{"formula": "YRh2Zn4", "sg": "P42/mnm", "case": "(001) surface, 10.3 Å film", "xc": "HSE06", "DOS within ~0.2 eV of EF [states/eV per atom]": 0.355}
{"formula": "intermetallic Sc2Zn(100) slab", "sg": "I4/mmm, #139", "case": "t_film = 8.1 Å", "xc": "HISS", "DOS within ~0.2 eV of EF [states/eV per atom]": 0.698}
{"formula": "intermetallic Mg2Y3Ag(110) slab", "sg": "P4/mmm, #123", "case": "t_film = 7.8 Å", "xc": "HSE06", "DOS within ~0.2 eV of EF [states/eV per atom]": 0.904}
{"formula": "intermetallic Ni2AuCu8(001) slab", "sg": "C2/m, #12", "case": "t_film = 16.5 Å", "xc": "r2SCAN+rVV10", "DOS within ~0.2 eV of EF [states/eV per atom]": 0.449}